Calculations on GeF2 (Pnma) (+1.5% biaxial strain in the (010) plane) with PBE+D3(BJ) yield a strain energy of -0.171 meV atom⁻¹ and a half-trace of the in-plane stress tensor (compression negative) of 0.378 GPa.
With SevenNet-l3i5 (machine-learned potential), we obtain for the Co-Pd compound Co5Pd3 (No. 6) (+0.5% (100) biaxial strain) a strain energy of 0.494 meV atom⁻¹ and a half-trace of the in-plane stress tensor (compression negative) of 1.190 GPa.
With SevenNet-l3i5 (machine-learned potential), we obtain for potassium cobalt fluoride (KCoF3) (No. 123) (-3% [100] uniaxial strain) a strain energy of 4.197 meV atom⁻¹ and a uniaxial normal stress (compression negative) of -3.376 GPa.
Calculations on Tl2LiInCl6 (P-3m1) (+1% uniaxial strain along [0001]) with GGA-PBE yield a strain energy of 0.114 meV atom⁻¹ and a uniaxial normal stress (compression negative) of 0.252 GPa.